Computed values

At the r²SCAN+rVV10 level, MgK$_{2}$Br$_{4}$ in I4/mmm (remark: without LO-TO splitting) shows a highest optical phonon frequency at Γ of 246 1/cm.
At the r2SCAN level, TlNa$_{3}$F$_{6}$ in P$\bar{3}$1c (remark: without LO-TO splitting) shows a highest optical phonon frequency at Γ of 465 1/cm.
According to HSE06, La3ScO6 in P21/c (remark: without LO-TO splitting) has a highest optical phonon frequency at Γ of 613 1/cm.
At the r²SCAN+rVV10 level, AcCaLiN$_{2}$ in P3m1 (remark: without LO-TO splitting) shows a highest optical phonon frequency at Γ of 499 1/cm.
According to r2SCAN, titanyl fluoride in Pm (remark: without LO-TO splitting) has a highest optical phonon frequency at Γ of 963 1/cm.
According to r²SCAN+rVV10, BaLiBr$_{3}$ in Cmcm (remark: without LO-TO splitting) has a highest optical phonon frequency at Γ of 322 1/cm.
At the r2SCAN level, Sr2NF in R-3m (remark: without LO-TO splitting) shows a highest optical phonon frequency at Γ of 431 1/cm.
At the r2SCAN level, WTeSe in Pnma (remark: without LO-TO splitting) shows a highest optical phonon frequency at Γ of 282 1/cm.